Simulation summary

With DFT-r2SCAN, we obtain for silver aluminium telluride [R-3m, No. 166] (fixed InAlTe2 cell) a basal-plane ρλ of 62.55 10⁻¹⁶ Ω m² and a ρλ figure of merit for c-axis transport of 166.7 10⁻¹⁶ Ω m².
With DFT (LDA), we obtain for SrCaMgAsP [Cmc21] a computed bandgap energy of 0.7 eV.
Calculations on ScB3N4 [P-4m2, No. 115] with RPA@r2SCAN yield an E_f of -0.9 eV atom⁻¹.
Calculations on Al2CS [I-42d, No. 122] with DFT-PBEsol (remark: doubtful) yield a directional harmonic mean hole mass ⟨1/mh*⟩⁻¹ of 0.488 mₑ.
Calculations on Zn2Sn2AsBi3 [C2, No. 5] with HISS yield a volume of 32 Å³/atom.
Calculations on tetragonal silver indium diselenide (under uniaxial strain of -4.5% in the [110] direction) with DFT-PBEsol yield an E_strained − E_unstrained of 7.314 meV/atom and a uniaxial stress (tension positive) of -1.828 GPa.
With DFT-r2SCAN, we obtain for SrMgZn2Si2 [P-3m1] (remark: doubtful) a bulk resistivity at room temperature of 75 micro-ohm cm.
With DFT-PBEsol, we obtain for SrBi2SnO6 [R3] (at 4 GPa) (remark: without LO-TO splitting) a highest-frequency Γ mode without LO–TO splitting of 590 cm-1.
With DFT-PBEsol, we obtain for NaLi2BN2 [I4/mmm, No. 139] (remark: doubtful; without LO-TO splitting) a highest-frequency Γ mode without LO–TO splitting of 1714 cm-1.
With DFT-PBEsol, we obtain for TaAgAl [Imma, No. 74] a θD from elastic constants of 379.6 K.
With HSE12, we obtain for Rb2PdHg2Cl8 [C2/m, No. 12] (+0.75% [010]/[001] shear strain) a computed bandgap energy of 3.9 eV.
Calculations on LiY2C3O9F [P-6m2, No. 187] with DFT-r2SCAN yield an E_f of -2.5 eV atom⁻¹.
Calculations on Ba2CoAuN [P4/mmm, No. 123] with DFT-HSE06 yield a density of electronic states g(E) within roughly 0.2 eV on either side of the Fermi level of 0.385 states/eV per atom, an arithmetic mean of the Voigt and Reuss shear moduli of 31.30 GPa, a Young's modulus E in the Hill approximation of 80.83 GPa, an elastic stiffness constant C11 of 106.3 GPa, an elastic stiffness constant C12 of 30.20 GPa and an elastic stiffness constant C13 of 23.87 GPa.
Calculations on RhAl3S6 [R-3] with WC yield an E_f of -0.9 eV atom⁻¹.
Calculations on Ta8AlGaGe2 [P422, No. 89] with r2SCAN+SOC yield a volume of 17 Å³/atom.
With r2SCAN+D3(BJ)-ATM, we obtain for TaRu3Si2 [P4/mmm, No. 123] a volume of 13 Å³/atom.